Calculated properties

We ran vdW-DF2 on 1,2,4-triazole adsorbed on bare Ru(0001) (intact molecule, surface coverage 0.99 nm^-2) and found that its min. d(N–Ru), adsorbate N to surface Ru is 2.23 Å.